1. amorphous SiO2 with 4.1 OH per nm², reaction O-[C2H6ClSi]* + Ru(EtCp)2 → O-Ru(EtCp)* + [C2H6ClSi]EtCp (Ru(EtCp)2 = bis(ethylcyclopentadienyl)ruthenium) at a full inhibitor layer of dichlorodimethylsilane (bound by SiMe2Cl2 + H* → SiC2H6Cl* + HCl; 2.8 per nm²), 1.45 nm² cell, gas at 10 Pa: transition-state theory on optB88-vdW//r2SCAN+rVV10 (remark: not checked against measurements; from a constrained structure, not a true saddle; one patch of a glass that a learned potential made; the slab has a lower form; with estimated vibrations) base-10 logarithm of the unimolecular rate constant from the adsorbed state in s⁻¹ at 250 °C -35.1
2. W(110) (clean surface), reaction Hf(NMe2)4 → Hf(NMe2)3* + NMe2* (Hf(NMe2)4 = tetrakis(dimethylamido)hafnium) at a full inhibitor layer of HCOOH (bound by HCOOH → CHO2* + ½ H2; 7.4 per nm²), less one molecule per cell,, at a gas pressure of 10 Pa, in a 1.48 nm² simulation cell: transition-state theory on optB88-vdW//r2SCAN+rVV10 (remark: not checked against measurements; the inhibitors move aside, over an unknown barrier; with estimated vibrations) base-10 logarithm of the unimolecular rate constant from the adsorbed state in s⁻¹ at 250 °C -8.1
3. amorphous HfO2 with 6.7×10¹⁴ OH/cm², reaction O-H* + HfI4 → O-HfI3* + HI at a full inhibitor layer of butylphosphonic acid (bound by BuPO3H2 + OH* → PC4H10O3* + H2O; 3.3 per nm²), less one molecule per cell,, at a gas pressure of 10 Pa, in a 1.19 nm² simulation cell: transition-state theory on optB88-vdW//r2SCAN+rVV10 (remark: not checked against measurements; from a constrained structure, not a true saddle; one patch of a glass that a learned potential made; the products lie above the transition state; with estimated vibrations) base-10 logarithm of the unimolecular rate constant from the adsorbed state in s⁻¹ at 250 °C 3.7
4. a-Si3N4 with 4.3 NH2/nm² and 4.3 NH/nm², reaction [C2H3O2]* + TiCl4 → Cl* + [C2H3O2]TiCl3 at a full inhibitor layer of acetic acid (bound by AcOH + NH2* → C2H3O2* + NH3; 4.3 per nm²), less one molecule per cell,, at a gas pressure of 10 Pa, in a 1.16 nm² simulation cell: transition-state theory on ωB97M-V//r2SCAN+rVV10 (remark: not checked against measurements; its edge-sharing tetrahedra may be unusually reactive; one patch of a glass that a learned potential made; the slab has a lower form; with estimated vibrations) base-10 logarithm of the unimolecular rate constant from the adsorbed state in s⁻¹ at 250 °C -8.3
5. Ru(0001) (clean surface), reaction HfCp(OMe)3 → Hf(C5H5)(OMe)2* + OMe* (HfCp(OMe)3 = (cyclopentadienyl)trimethoxohafnium) at a full inhibitor layer of acetic acid (bound by AcOH → C2H3O2* + ½ H2; 7.6 per nm²), less one molecule per cell,, at a gas pressure of 10 Pa, in a 1.57 nm² simulation cell: transition-state theory on rev-vdW-DF2//r2SCAN+rVV10 (remark: not checked against measurements; an unconfirmed saddle; the inhibitors move aside, over an unknown barrier; with estimated vibrations) base-10 logarithm of the unimolecular rate constant from the adsorbed state in s⁻¹ at 250 °C -10.3
6. amorphous Al2O3 with 7.2×10¹⁴ OH/cm², reaction O-H* + AlMe2(OiPr) → O-AlMe2* + iPrOH (AlMe2(OiPr) = isopropoxodimethylaluminium) at a full inhibitor layer of aniline (bound by aniline + OH* → C6H6N* + H2O; 4.5 per nm²), at a gas pressure of 10 Pa, in a 1.11 nm² simulation cell: transition-state theory on rev-vdW-DF2//r2SCAN+rVV10 (remark: not checked against measurements; a higher saddle may lie on the way; one patch of a glass that a learned potential made; the slab has a lower form; with estimated vibrations) base-10 logarithm of the unimolecular rate constant from the adsorbed state in s⁻¹ at 250 °C -19.0
7. bare Cu(111), reaction [C6H6N]* + SiH2I2 → I* + [C6H6N]SiH2I at a full inhibitor layer of aniline (bound by aniline → C6H6N* + ½ H2; 5.4 per nm²), 1.48 nm² cell, gas at 10 Pa: transition-state theory on optB88-vdW//r2SCAN+rVV10 (remark: not checked against measurements; a lower path may exist; from a constrained structure, not a true saddle; with estimated vibrations) base-10 logarithm of the unimolecular rate constant from the adsorbed state in s⁻¹ at 400 °C -22.3